First-principles data

Within r2SCAN+SOC, Y4AuAl3 in P4/mmm is found to have a DOS near EF (about ±0.4 eV) of 0.522 states/eV per atom.
V14WMo in Cmmm was studied in r²SCAN, where its DOS near EF (about ±0.4 eV) equals 1.396 states/eV per atom.
O_{N} in V4N2PAs in P-6m2 (site fraction 1/8) was studied in SG4, where its DOS near EF (about ±0.4 eV) equals 0.791 states/eV per atom.
Within HSE06, neutral Vac_{Y} in Y3O in P6322 (24 atoms per supercell) is found to have a DOS near EF (about ±0.4 eV) of 0.878 states/eV per atom.
Neutral Au_{Ag} (site 7 of 8) in AuAg8In3 in P3m1 (48 atoms per supercell) was studied in PBEsol (remark: doubtful), where its DOS near EF (about ±0.4 eV) equals 0.244 states/eV per atom.
MnGa4Al in I4/mcm was studied in MS1, where its DOS near EF (about ±0.4 eV) equals 0.486 states/eV per atom, its spin polarization near the Fermi level equals -11.69 % and its maximum atom-resolved spin moment equals 1.776 μB.
Within BEEF-vdW, Sr3LaPt8 in Cm is found to have a DOS near EF (about ±0.4 eV) of 0.589 states/eV per atom.
Neutral Vac_{Ni} in MgHfNi4 in F-43m (24 atoms per supercell) was studied in PBEsol, where its DOS near EF (about ±0.4 eV) equals 0.772 states/eV per atom.
Within PBEsol, Co substituting for Rh in Hf2Ti3Rh in R-3m (1 in 4) is found to have a DOS near EF (about ±0.4 eV) of 1.172 states/eV per atom.
A neutral Ag vacancy in CaYAgAl in F-43m (32-atom cell) was studied in HSE06, where its DOS near EF (about ±0.4 eV) equals 0.461 states/eV per atom.
Sc4AgCu in P4/mmm was studied in r²SCAN (remark: doubtful), where its DOS near EF (about ±0.4 eV) equals 0.864 states/eV per atom.
Bi_{S} (site 7 of 8) in NbW3S8 in Pm (site fraction 1/32) was studied in rVV10, where its DOS near EF (about ±0.4 eV) equals 0.290 states/eV per atom.
Within r2SCAN+SOC, neutral Sr_{i} in SrPtNiGa2 in P4/nmm (30 atoms per supercell) is found to have a DOS near EF (about ±0.4 eV) of 0.501 states/eV per atom.
Within N12, SrMgAu2Ga2 in P-3m1 (remark: doubtful) is found to have a DOS near EF (about ±0.4 eV) of 0.407 states/eV per atom.
Within PBEsol, CaLa2SnN in P2/m is found to have a DOS near EF (about ±0.4 eV) of 0.478 states/eV per atom.
Within OFR2, S_{N} in Hf4ZnSnN2 in P-6m2 (site fraction 1/8) is found to have a DOS near EF (about ±0.4 eV) of 0.378 states/eV per atom.